First-principles data

r2SCAN run on H segregated to the coincidence interface between Mo(110) and Si-terminated 3C-SiC(111), optimal segregation site, A = 0.84 nm² per solute, coincidence lattice of 6:5 surface meshes, azimuthal rotation 19.5°, SiC strained by 2.3% and 0.2% (remark: an idealized interface, with no sites tried inside the SiC) finished: solute-to-nearest-Mo distance for the H solute = 1.96 Å, Bader partial charge of the H impurity atom = -0.49 e, V_Voronoi of the H solute = 10.4 Å³
r2SCAN on r2SCAN+rVV10 geometries run on adsorbate-free Mo(110), surface Mo atom (bonded to 10 Mo, and to O of the adsorbate; 0.1 Å above the adsorbate-free surface's top heavy atom; one of 3 alike) beside the adsorbed product of the step OH* → O* + H* (earlier: OH is adsorbed alone), θ = 0.89 nm⁻² (remark: the product may have lower forms) finished: atoms-in-molecules (AIM) charge on Mo in the ground state = 0.31 e, net Bader charge of the core-ionized molybdenum atom, core-hole charge included = -0.12 e, difference between the highest and lowest initial-state Mo 3d5/2 shifts of like atoms = 0.23 eV
PBEsol run on (101)-oriented alpha-cristobalite SiO2 with 4.9 Q3 Si-OH surface sites per nm², band of the O-H stretch of OH bonded to Si (4 modes per cell), 1.6 nm² per periodic cell (remark: not checked against measurements; rough, from few k-points) finished: sum of the two in-plane components of the infrared intensity per cell = 1500 km/mol
r2SCAN ΔSCF on r2SCAN+rVV10 geometries run on adsorbate-free Co(0001), Cl atom (bonded to 3 Co of the surface) of the adsorbed product of the step HfCl4 → HfCl3* + Cl*, θ = 1.19 nm⁻² (remark: its lab check passed, but had no case like this; the product may have lower forms) finished: Fermi-referenced Cl 2p3/2 XPS binding energy calibrated to a single measured peak = 198.64 eV
r2SCAN+rVV10 run on AlMe2Cl adsorbate on pristine NiAl(110), molecular adsorbate, areal density 1.08 nm⁻² finished: net atoms-in-molecules (Bader) charge on the adsorbate = -0.14 e, ΔWF on adsorption = 0.10 eV
rev-vdW-DF2 run on adsorbed H2 on the distorted bare c-TaN(100) surface, molecular adsorbate, areal density 0.65 nm⁻² (remark: the thin slab distorts; the surface is metastable, as it has a lower form) finished: shortest bond from adsorbate H to surface Ta = 2.22 Å
r2SCAN+rVV10 run on (Al_Hf, V_O) defect pair at the 180° domain wall parallel to (100) in the polar orthorhombic Pca2₁ phase of Hf0.5Zr0.5O2, tetragonal pattern inverted, polar layers in registry, alternating-layer cation order along c, q = +1, defect sites (0, 0, 0) and (0.25, -0.25, 0.25) in the nonpolar reference cell, 3-coordinate O site, 1 complex per 51 Å² of DW (remark: not checked against measurements; the defect changes its form as the wall passes; uncorrected for its images' field, which can attract the wall) finished: magnitude of the defect energy difference between the two domains = 0.014 eV
PBEsol (partly with r2SCAN force constants) + T-matrix and Boltzmann transport run on magnesia in Fm-3m, N_O defect, charge 0, 1 unpaired e⁻, defect conc. 1E20/cm³, temp. 300 K, BTE-RTA (remark: the same calculation in r2SCAN missed its lab check; leaves out scattering by the defect's spin or reorientation; the change in the bonds probably reaches beyond the atoms calculated; sensitive to a small gap between the defect's levels) finished: frequency up to which the spectral thermal conductivity integrates to 50% of κ_lat = 6.3 THz, phonon mean free path at 50% cumulative thermal conductivity = 28 nm
r2SCAN run on diamond cubic silicon in Fd-3m, Rh_i defect, charge-state-specific ground-state geometry finished: P_min (q = -1, E_F at VBM), lowest principal value of the elastic dipole tensor P_ij (P > 0 for expansion) = 1.3 eV, middle of the three eigenvalues of the elastic dipole P, charge state q = -1, Fermi level pinned at the VBM, P > 0 for expansion = 3.1 eV, largest principal value of the elastic dipole tensor in charge state -1 with the Fermi level at the VBM (positive for lattice expansion) = 3.1 eV
RPBE//r2SCAN+rVV10 run on Ge(110) surface with all other surface sites capped by H, reaction AsCl3(g) → AsCl2* + Cl* (dissociative adsorption) at two bonded surface atoms (bare Ge and bare Ge), in-plane supercell area 1.36 nm² (remark: not checked against measurements) finished: E_ads before reaction (negative = bound) = 0.22 eV, reaction energy relative to the separated reactants = -0.89 eV
RPBE//rev-vdW-DF2 run on the reaction CH3C(C)C* → CH3CC* + C* on Ru(0001) finished: activation energy (E_a) relative to the adsorbed reactant state = 0.84 eV
HSE06 run on monoclinic HfO2(001)/amorphous SiO2 stack, O atom (bonded to 1 H at 0.97 Å and 2 Si at 1.74 to 1.75 Å; bonded to the added H; 6.3 Å into the amorphous SiO2 from the interface) at interstitial H (charge +1; 6.7 Å into the amorphous SiO2 from the interface) in a stack (remark: one small model of the interface) finished: q_IAO(O) in the ground state = -0.76 e
ωB97X-D3(BJ) run on gaseous Bi(SiH3)⁻, doublet, anion of: (silyl)bismuth finished: ZPVE = 0.633 eV, lowest harmonic frequency = 308 cm-1, harmonic wavenumber of the highest-frequency mode = 2113 cm-1
a collision-limit estimate on ωB97M-V//PBE0-D3(BJ) run on the gas-phase reaction Mo(NtBu)2(OH)2 → Mo(NtBu)2(OH) + OH (remark: not checked against measurements) finished: log10 of the upper-bound first-order rate constant (s⁻¹) in the high-pressure limit at 200 °C = -27.2, log10 of the upper-bound first-order rate constant (s⁻¹) in the high-pressure limit at 300 °C = -19.2, log10 of the upper-bound first-order rate constant (s⁻¹) in the high-pressure limit at 400 °C = -13.5
HSE06 run on Sb-substituted h-BN monolayer with an adjacent V_N, Sb on the B sublattice, free-standing (remark: the conduction band edge is a weakly bound state; such values missed their lab check) finished: (+1/0) defect level below the bottom of the conduction band = 4.06 eV, (0/-1) defect level below the bottom of the conduction band = 1.99 eV
HSE06 + Boltzmann transport with a constant relaxation time run on hcp Pb in P63/mmc, r2SCAN structure (remark: the same calculation in r2SCAN missed its lab check on Hall coefficients for a constant mean free path; a component's sign depends on the scattering that is assumed) finished: ordinary Hall coefficient for B ∥ a and ω_cτ ≪ 1 at 295 K (R_H < 0 for electrons) = -0.179 ×10⁻¹⁰ m³/C, ordinary weak-field Hall coefficient at 295 K with the field along the c axis (negative for electron-like carriers) = 0.143 ×10⁻¹⁰ m³/C, ordinary ⟨R_H⟩ (295 K, B → 0, orientation average) = -0.072 ×10⁻¹⁰ m³/C